DFT results

Y$_{2}$Bi$_{4}$Se$_{9}$ [C2/m] by r2SCAN+rVV10 => crystallographic density D$_{x}$ 6.58 g cm⁻³, signed distance to the hull of all other phases (positive above) 22 meV/atom, crystal binding energy relative to isolated atoms 3.88 eV/atom
CuGeTeO6 [Pc] by r2SCAN meta-GGA => crystallographic density D$_{x}$ 6.43 g cm⁻³, signed distance to the hull of all other phases (positive above) 27 meV/atom, crystal binding energy relative to isolated atoms 4.20 eV/atom
BaCaTc2O6 [Pmc21], element: Tc by r2SCAN+U+V => mean r2SCAN linear-response U 4.70 eV, mean extended Hubbard parameter V for metal–ligand pairs (r2SCAN, linear response) 1.38 eV
PdSe$_{2}$Br$_{6}$ [P$\bar{1}$] by r2SCAN+rVV10 => magnetization M 0.00 Bohr magnetons per atom
Gd$_{3}$Sc$_{2}$S$_{7}$ [C2/m] by r2SCAN meta-GGA => enthalpy of formation -2.30 eV/atom
Cs$_{2}$HfO$_{3}$ [Cmcm] by r2SCAN+rVV10 => cell volume per atom 21.0 Å3/atom
Ba2AsP5 [Cm] by r2SCAN+rVV10 => cell volume per atom 24.8 Å3/atom
CoTc$_{2}$O$_{8}$ [C2/c] by a test of r2SCAN's magnetic order (no splitting calculated) => HSE06 mean altermagnetic band splitting 0.000 eV